GGA-PBEsol gives ZrSn₂N₄ (space group Pm, No. 6) (remark: doubtful) a reciprocal of the direction-averaged inverse hole effective mass of 1.670 m_0.

DFT-LDA predicts that WMoSe₃Te (space group P3m1, No. 156) has a calculated lowest direct band-gap energy E_dir of 0.890 eV.

CHGNet 0.3.0 (machine-learned potential) gives CuAgCr₂Ti₂S₈ (space group Imm2, No. 44) (uniaxially strained by +1% along [100]) an atomic volume of 18.5 Å³ per atom.

GGA-PBE gives YAl₄N₅ (space group R3̄m, No. 166) (biaxially strained by -1% in the (101̄0) plane) an atomic volume of 9.5 Å³ per atom.

GGA-PBE gives W₂PtNi (space group C2/m, No. 12) a density ρ of 17.44 g/cm³, a mean NN distance of 2.686 angstrom, an a-axis lattice constant of 9.220 angstrom, a unit cell dimension b of 2.847 angstrom, a unit-cell edge length c of 4.595 angstrom and a conventional unit cell angle β of 101.0 degrees.

SevenNet-l3i5 (machine-learned potential) gives Ce3ZrO8 (space group P4/mmm) a ΔEf of -3.39 eV/atom.

rVV10 gives a sheet of Zr2PtS3Se3 an ionization potential of 5.70 eV.

GGA-PBE gives Mo₂Co (space group I4/mcm, No. 140) (lattice fixed to that of Ta₂Co) an average DOS within approximately ±0.2 eV of the Fermi level of 1.185 states/eV per atom.